Calculated properties

* Ta2AlC [P63/mmc], interstitial Cd: PBEsol on r2SCAN geometries (remark: not checked against measurements; it pushes an atom of Al off its site) E_sol(Cd) vs. bulk Cd 3.02 eV
* ligand-release step Mo((CH3)3CN)2(N(CH3)2)2_ads → Mo((CH3)3CN)(N(CH3)2)2_ads + (CH3)3CN_ads on B-precovered Mo(321) (16.2 B per nm²), lateral cell area: 1.67 nm²: harmonic transition-state theory on rev-vdW-DF2 (remark: this method missed its lab check on clean surfaces' barriers; an adsorbed state may be short-lived; the barrier may be far too high, as the path may not begin at the reactant's lowest pose; the surface itself rearranges; only an estimate, as no saddle converged; may be too fast, as any rise to the separated fragments isn't counted) log10 kf(200 °C) in s⁻¹ 4.3, log10 kf(300 °C) in s⁻¹ 5.7, log10 kf(400 °C) in s⁻¹ 6.7
* a shorted capacitor of polar (Pca21) ZrO2 (001) between Mo(110) electrodes, 8 cation planes thick, bcc Mo strained to fit the film, abrupt single-domain model, polarization counted from cubic fluorite, with 1/2 F added for each outermost cation at its top interface, polarized away from the top interface, at the interface that the polarization points away from: r2SCAN+rVV10 (remark: not checked against measurements) film–electrode spacing, measured from the outermost cations to the first electrode plane 3.01 Å, electrode rumpling (first atomic layer) 0.41 Å, σ_Bader (electrode half next to the interface) 4.71 e/nm², mean Bader charge q_Bader of the film's outermost F -0.79 e, mean Bader charge q_Bader of the film's outermost O -1.23 e, largest outward offset of the film's F from its terminal cation layer 1.33 Å
* RuAl [Pm-3m], Rh migration by the vacancy mechanism, on Ru's site, paired with a vacancy of Ru: optB86b-vdW on r2SCAN geometries (remark: not checked against measurements) solute–vacancy binding energy (positive = attractive) 0.05 eV
* In-Ga-O in the amorphous phase (In:Ga at. ratio 1:1), Ga atom (with a share of the trapped electrons; neighbours O at 1.90, 1.90, 2.02 and 2.18 Å; nearest metal In at 2.65 Å; 1.71 Å from the defect) at an O vacancy with one H 3.3 Å away (charge -1; as H on metal; the missing O was bonded to 1 In and 2 Ga; the metals nearest to the vacant site are In at 1.5 Å, Ga at 1.7 Å, Ga at 2.7 Å, Ga at 3.5 Å and In at 3.7 Å): r2SCAN (remark: not checked against measurements; a learned potential made the glass; metals trap two of the electrons, and in HSE06 such forms are almost never as stable as charge +1; without the cell's charged background, about 0.2 eV higher per unit of positive charge; with the core hole its sign may differ) initial-state ΔBE(Ga 1s) vs. the Ga mean in the defect-free film 0.14 eV, initial-state Ga 1s core-level binding energy shift relative to the same atom in the defect-free structure 0.20 eV
* a-InGaZnO (In:Ga:Zn = 1:3:2), Zn atom (bonded to 4 O; 3.55 Å from the defect) at an O vacancy holding one H (charge +1; as H on metal; the missing O was bonded to 3 Ga; nearest metals Ga at 1.8 Å, Ga at 1.8 Å, Ga at 3.3 Å, Ga at 3.4 Å and Ga at 3.4 Å): HSE06 on r2SCAN geometries (remark: such values missed their lab check; a learned potential made the glass) electric quadrupole interaction constant C_Q(⁶⁷Zn) 13.4 MHz
* niobium nitride (NbN) [P-6m2, no. 187], K diffusing by the vacancy mechanism, on the Nb sublattice, in a pair with one Nb vacancy: PBEsol on r2SCAN geometries (remark: not checked against measurements; a structure wasn't relaxed in its final electronic state) solute–vacancy binding energy (positive = attractive) 0.75 eV
* a-InGaZnO (In:Ga:Zn = 2:3:1), O atom (bonded to 2 In and 2 Ga; 3.03 Å from the defect) at interstitial H (charge -1; as a hydroxyl; nearest metals Ga at 2.3 Å, Ga at 2.3 Å, Ga at 2.7 Å, In at 2.8 Å and In at 2.9 Å): r2SCAN (remark: not checked against measurements; a learned potential made the glass; metals trap two of the electrons, and in HSE06 such forms are almost never as stable as charge +1; without the cell's charged background, about 0.2 eV higher per unit of positive charge; with the core hole its sign may differ) initial-state ΔBE(O 1s) vs. the O mean in the defect-free film 0.25 eV, initial-state O 1s core-level binding energy shift relative to the same atom in the defect-free structure -0.06 eV
* fluorinated hexagonal (wurtzite) ZnO(10-10) with a surface F density of 11.9 nm⁻², surface Zn atom (bonded to 2 F and O, and to Cl of the adsorbate; 1.2 Å below the adsorbate-free surface's top heavy atom) beside reacted SiMe3Cl (split into C3H9Si (on F) and Cl (on Zn)), surface concentration Γ = 0.75 nm⁻²: r2SCAN ΔSCF on r2SCAN+rVV10 geometries (remark: its lab check passed, but had no case like this; the surface is metastable, as it has a lower form; other products may be lower) Zn 2p3/2 binding energy shift relative to the substrate peak 0.79 eV, initial-state contribution to the Zn 2p3/2 core-level shift relative to the substrate peak 0.08 eV, relaxation contribution to the Zn 2p3/2 chemical shift with respect to the substrate peak 0.71 eV
* gaseous WCpH, name: (cyclopentadienyl)hydridotungsten: G0W0@ωB97X-D3(BJ)//ωB97X-D3(BJ) (remark: not checked against measurements) ionisation energy of occupied level 7, counted from the highest, degenerate levels grouped 10.5 eV, ionisation energy of occupied level 8, counted from the highest, degenerate levels grouped 13.4 eV, ionisation energy of occupied level 9, counted from the highest, degenerate levels grouped 13.6 eV, ionisation energy of occupied level 10, counted from the highest, degenerate levels grouped 13.9 eV, ionisation energy of occupied level 11, counted from the highest, degenerate levels grouped 14.3 eV, ionisation energy of occupied level 12, counted from the highest, degenerate levels grouped 14.3 eV
* beta-gallium oxide, vacancy on the O sublattice next to a S atom occupying an O lattice site, charge +1, spin 1/2, on the O site with 3 Ga at a mean 1.91 Å and the O site with 3 Ga at a mean 1.91 Å, about C1 symmetry, nucleus: O with 3 Ga at 1.84 to 1.95 Å, 1.85 Å from the atom with the most spin: HSE06 (remark: this charge is never the stable one) local p-channel spin population (PAW-sphere projection) 0.032 electrons
* cubic diamond (carbon), O on a lattice site next to Mg on a lattice site, q = +1, S = 3/2, approximate Cs symmetry: DD-PBE0 on HSE06 geometries (remark: such values missed their lab check; the ground state is unsure; not corrected for spin contamination; D's sign means little) spin-spin contribution to the zero-field splitting D -708 MHz, magnitude of the zero-field splitting parameter E (spin-spin contribution only) 211 MHz
* polar orthorhombic hafnium oxide [Pca2_1, no. 29], Sc atom occupying a Hf lattice site next to an Al atom occupying a Hf lattice site, charge -1, spin 1/2, about C1 symmetry, nucleus: Hf with 7 O at 2.06 to 2.33 Å, 3.61 Å from the atom with the most spin: DD-PBE0 on HSE06 geometries (remark: this charge is never the stable one; the electron may be partly the host's own) Voronoi spin population of the atom -0.001 electrons
* alpha-gallium nitride, vacancy on the N sublattice next to a S atom occupying a N lattice site, charge +1, spin 1/2, about C1 symmetry, nucleus: Ga with 4 N at 1.94 to 1.95 Å, 5.46 Å from the atom with the most spin: PBEsol on HSE06 geometries nuclear quadrupole coupling constant (NQCC) of gallium-69 3.01 MHz, Voronoi spin population of the atom 0.006 electrons
* third transition state in the aqueous cleavage of the In-O bond of In(OH)2(H2O)-OGa(OH)2(H2O) (a cluster model of an oxide of In, Ga, Zn or Sn, such as IGZO or ITO) by H2O2 (keeping its O-O bond), 3 further explicit waters, etchant at 1 mol/L, a path on which the metal first binds the new group; at this point: In-O breaks: ωB97M-V/SMD//B3LYP-D4 In(central)–O(leaving) Wiberg index 0.10
* Si dangling bond with C, C, N back bonds plus an extra O, near the interface of nitrided SiO2 and 4H-SiC(11-20), depth 0.7 Å in 4H-SiC, interface 2: HSE06 (remark: one site in one model; the site was built around H, so may be tight; a lower structure may be missing; not checked against measurements) defect passivation energy (products minus reactants) for a molecular O2 reservoir, with EF midway between the VBM and CBM of 4H-SiC -2.78 eV, passivation reaction energy (negative if exothermic) from H2O, releasing H2 (Fermi level at mid-gap of 4H-SiC) -0.16 eV
* diniobium nitride (Nb2N) [P-31m, no. 162], fluorine trapped by the nitrogen vacancy, energetically preferred N site, F adjacent to 6 Nb, includes forming the vacancy, F2 gas as the fluorine source, removed atom going to pure nitrogen: RPBE on rescaled r2SCAN geometries (remark: not checked against measurements) energy of solution ΔE_sol (ZPE not included) 1.92 eV, zero-point-corrected dissolution energy (zero-point term from r²SCAN) 1.94 eV
* titanium (Ti) [P6_3/mmc, no. 194], freestanding 1.39-nm-thick (0001)-oriented thin film, number of atomic layers N = 6: RPBE on rescaled r2SCAN geometries (remark: functionals differ widely on its moments) largest atomic moment, m_max 0.70 μB, lowest signed atom-resolved magnetic moment (positive along the largest moment) -0.15 μB, net total of the atom-resolved magnetic moments (6-atom cell) 1.14 μB
* hafnon (hafnium silicate), N atom occupying an O lattice site next to an Al atom occupying a Si lattice site, charge +3, spin 1/2, about C1 symmetry, nucleus: Al with 4 O at 1.70 to 1.81 Å, part of the defect, 2.91 Å from the atom with the most spin: HSE06 (remark: the isotropic part lacks core polarization) aluminum-27 A-tensor principal value closest to zero 0.84 MHz, principal ²⁷Al hyperfine coupling of second-largest magnitude -1.19 MHz, largest-magnitude principal component of A(²⁷Al) -1.31 MHz
* the reaction Rh(cod)(Cp)* → Rh(Cp)* + cod* on Rh(111) precovered with 10.2 H per nm², 1.57 nm² cell, cod: 1,5-cyclooctadiene: harmonic transition-state theory on RPBE//rev-vdW-DF2 (remark: any barrier to entering the layer is left out; DFT didn't follow the whole path; may be too fast, as any rise to the separated fragments isn't counted) common logarithm of the reaction probability per surface collision from the gas phase at 300 °C, layer blocking not included -24.5
* substitutional Zn on an Si site near the amorphous SiO2/amorphous InGaZnO4 interface, interface 2, depth 0.8 Å into a-SiO2, 4 oxygen neighbors: TASK (remark: one site in one model; includes a wider rearrangement of the stack; involves a charge at which the stack's own anions bond to each other; not converged with the cell's size; the same calculation in HSE06 missed its lab check) ε(0/-2) − E_VBM, a-InGaZnO4 0.59 eV
* homogeneous gas-phase protolytic reaction between Ta(CH3)3Cl2 and HBr producing Ta(CH3)3BrCl and HCl: PBE0-D3(BJ)//ωB97X-D3(BJ) (remark: the same calculation in ωB97M-V missed its lab check on activation energies) enthalpy barrier at 298 K with respect to the free reactants on the singlet potential energy surface 38.0 kJ/mol
* wurtzite BeO [P63mc], Ru migration by the interstitial mechanism, path: the lowest for long-range travel within one plane, charge +1: r2SCAN (remark: not checked against measurements) E_mig 1.19 eV
* ordered GeSe0.75S0.25 [P-1, no. 2], Bi atom occupying a Ge lattice site, ordered alloy, 2i site coordinated by 1 S and 2 Se, mean distance 2.53 Å: DD-RSH-CAM (remark: this method missed its lab check) most positive thermodynamically stable charge state 1 e, minimum stable charge state -1 e